Simulation summary

* BiSbSeTe$_2$ [No. 160]: PET-OMat-S+D3(BJ) (machine-learned potential) C44 31.35 GPa
* ordered Zn$_{0.125}$Cd$_{0.875}$Te [No. 156]: r²SCAN (remark: doubtful: it includes the strain energy of another functional's geometry) ΔH$_{mix}$ relative to CdTe (P63mc) and ZnTe (P63mc) 4.716 meV atom⁻¹
* ordered Ge$_{0.5}$Sn$_{0.5}$O$_2$(001) surface [No. 14], 5.1 Å film: GGA-PBE calculated E$_g$^dir 1.160 eV
* W4Se7Te [P3m1]: PBE+D3(BJ) unit-cell parameter a 3.303 angstrom, unit-cell parameter c 25.78 angstrom